MACE-MPA-0 (machine-learned potential) gives the (110) surface of B2 MgSc (Pm-3m) (10.1 Å film) an E_surf of 0.98 J/m². PBEsol predicts that the (100) surface of rutile VO2 (P42/mnm) (9.1 Å film) has an E_surf of 0.70 J/m². PBE predicts that the (11-20) surface of CoCu (P-6m2) (4.9 Å film) (remark: doubtful: it includes the strain energy of another functional's geometry) has an E_surf of 2.37 J/m². MACE-MPA-0 (machine-learned potential) predicts that Ti₂N₂O(1 1 0) surface (Cmc2₁) (film thickness 15.6 Å) (remark: doubtful: the cells may differ in a second way, such as a distortion that only some of them made, so their differences needn't come from the stated change) has an E_surf of 0.24 J/m². MACE-MPA-0 (machine-learned potential) gives tetragonal barium lead oxide(1 0 0) surface (I4/mcm) (film thickness 6.0 Å) an E_surf of 0.60 J/m². r²SCAN gives cubic strontium difluoride(1 1 1) surface (film thickness 13.2 Å) an E_surf of 0.44 J/m². When it is measured, the surface energy is 0.43 J/m² (single crystal, (111) face, cleavage). PET-OMat-S (machine-learned potential) gives In₄GaP₅(1 0 0) surface (Imm2) (film thickness 4.1 Å) an E_surf of 0.48 J/m². PBEsol predicts that β-trisilicon tetranitride(0001) surface (P6₃/m) (film thickness 7.3 Å) has an E_surf of 2.91 J/m². As measured, Si3N4 (phase not stated) has a mean surface energy of 1.8 J/m² (clean powder).